DFT results

Within RPBE, Cl_B in MgBC (P-6m2, no. 187) (25% Cl-doped) (remark: doubtful: the average over energy may be far from the value at the Fermi level itself, and can even change the other way) is found to have a mean density of states in a window of roughly ±0.4 eV centred on E_F of 0.005 states/eV per atom.

HfZrN₂ (P-6m2, no. 187) (-1.2% biaxial strain in the (0001) plane) was studied in DFT (PBEsol), where its mean density of states in a window of roughly ±0.4 eV centred on E_F equals 0.258 states/eV per atom.

Within DFT (PBEsol), Mo_Nb in HfNbC₂ (R-3m, no. 166) (substituted fraction x = 1/7) is found to have a mean density of states in a window of roughly ±0.4 eV centred on E_F of 0.313 states/eV per atom.

Within DFT (PBEsol), ZrTi₃Mo₄Si₈ (C2, no. 5) is found to have a mean density of states in a window of roughly ±0.4 eV centred on E_F of 0.606 states/eV per atom.

A neutral K vacancy in KNi2Se2 (I4/mmm) (25-atom cell) was studied in DFT (PBEsol), where its mean density of states in a window of roughly ±0.4 eV centred on E_F equals 1.116 states/eV per atom.

Ba2Mn2Bi2O (P63/mmc) was studied in DFT (PBEsol) (remark: not the ground state), where its mean density of states in a window of roughly ±0.4 eV centred on E_F equals 0.406 states/eV per atom, its spin polarization near the Fermi level equals -27.17 % and its largest on-site spin moment equals 3.505 μB.

Within RPBE, nickel monosilicide (NiSi) (Pmmn, no. 59) is found to have a mean density of states in a window of roughly ±0.4 eV centred on E_F of 0.279 states/eV per atom.

Within DFT (r2SCAN), Ba_La (next to 2 C) in La₆In₂CO (P4/mmm, no. 123) (16.7% Ba-doped) is found to have a mean density of states in a window of roughly ±0.4 eV centred on E_F of 0.579 states/eV per atom.